First-principles data

* ordered Hg0.5Zn0.5S0.5Te0.5 in #156: GGA-PBEsol E_form -0.26 eV per atom